Computed values

[PBEsol] Ga4Al4SeSTe10 (P1, #1): density = 4.976 g/cm³, mean distance to the nearest neighbour = 2.528 Å, lattice constant a = 7.109 Å, lattice constant b = 8.136 Å, lattice constant c = 11.03 Å, mean distance from S to its 3 nearest neighbours = 2.362 Å
[r2SCAN+rVV10] Al5Mn (P-62m, #189): volume = 14.0 Å³/atom
[r2SCAN+SOC] ZrHf2Al4C6 (R3m, #160), Si_C defect (site 2 of 6), sublattice concentration 1/24 (remark: doubtful: it includes the strain energy of another functional's geometry): substitution energy = 3.69 eV
[HISS] GaNi2Sc3 (P4/mmm, #123): density of states within about 0.4 eV of the Fermi level = 0.453 states/eV per atom
[optPBE-vdW] IrHf2Si2 (P4/mbm, #127): density of states within about 0.2 eV of the Fermi level = 0.408 states/eV per atom
[r²SCAN] Ir2SrP2 (P32, #145): lattice constant a = 6.730 Å, lattice constant c = 7.109 Å
[PBEsol] HfNb2Ti3C6 (C2/m), neutral Ti-on-Nb antisite, 36-atom cell: density of states within about 0.4 eV of the Fermi level = 0.257 states/eV per atom
[HSE06+D3(BJ)] ReMo3S4Se4 (Pmm2, #25), neutral Se_Mo defect (site 3 of 3), 24-atom supercell: density of states within about 0.4 eV of the Fermi level = 0.255 states/eV per atom
[HSE06] (0 1 0)-oriented Fe2C surface (Pbcm, #57), film 4.9 angstroms in thickness: calculated band gap = 0.00 eV
[r2SCAN+D3(BJ)] (0 0 1)-oriented HfIn2O5 surface (Cmcm, #63), film 5.4 angstroms in thickness: ionization energy = 5.60 eV
[LDA] BeCu (Pm-3m), (110) surface, 20.7 Å film: calculated band gap = 0.00 eV
[PBEsol] (1 0 0)-oriented Al2MgBaSi surface (Imm2, #44), film 9.0 angstroms in thickness: density of states within about 0.2 eV of the Fermi level = 0.306 states/eV per atom
[r2SCAN+D3(BJ)-ATM] Fr2AgGaF6 (Fm-3m), neutral Fr vacancy, 30-atom cell: calculated widest gap near the Fermi level = 3.632 eV, calculated gap between filled and empty levels = 0.000 eV
[HSE06+D3(BJ)] Sb2SeTe2 (P2/m, #10) (remark: doubtful: the gap is so narrow that the bands may be inverted): mean electron effective mass = 0.08 m_e
[HSE06] (11-20)-oriented Mg2SrF6 surface (P-31m, #162), film 7.9 angstroms in thickness: calculated smallest direct gap = 8.111 eV
[r2SCAN+SOC] In2AuTi (P4/mmm, #123), Pb_In defect, sublattice concentration 1/16 (remark: doubtful: it includes the strain energy of another functional's geometry): substitution energy = 0.79 eV